ZnInBr3 in P1
functional: r2SCAN+rVV10
hole effective mass at 12° from the a* axis: 1.3 m₀
hole effective mass m$_{h}$* at 21° to the [01$\bar{1}$] axis: 3.6 m₀
hole effective mass m$_{h}$* at 12° to the [011] axis: 6.7 m₀

orthorhombic cobalt chromate (CoCrO$_{4}$) in Pnma, orthorhombic
functional: r2SCAN+U
hole eff. mass (b direction): 1.6 m₀
hole eff. mass (c direction): 3.9 m₀

hexagonal potassium cobalt chloride KCoCl$_{3}$ in P6$_{3}$/mmc, hexagonal
functional: r2SCAN+U
hole effective mass m$_{h}$* in the (001) plane: 3.2 m₀
hole eff. mass (c direction): 2.8 m₀

rhombohedral thallium plutonium selenide TlPuSe$_{2}$ in R$\bar{3}$m, rhombohedral
functional: r2SCAN+rVV10
hole effective mass m$_{h}$* in the (001) plane: 0.44 m₀

Cs2Cu2S4U in #12
functional: r2SCAN+rVV10
hole eff. mass (b direction): 0.64 m₀

triclinic C$_{2}$H$_{2}$CuN$_{3}$ in P$\bar{1}$, triclinic
functional: r2SCAN+rVV10
hole effective mass m$_{h}$* at 22° to the [1$\bar{1}$1] axis: 2.2 m₀
hole effective mass m$_{h}$* at 22° to the [1$\bar{1}$$\bar{1}$] axis: 2.4 m₀

C18H16O5S in P-1
functional: r2SCAN+rVV10
hole effective mass along a: 2.9 m₀

rhombohedral TlH$_{3}$F$_{4}$ in R$\bar{3}$c, rhombohedral
functional: r²SCAN
hole effective mass m$_{h}$* in the (001) plane: 2.4 m₀
hole eff. mass (c direction): 1.2 m₀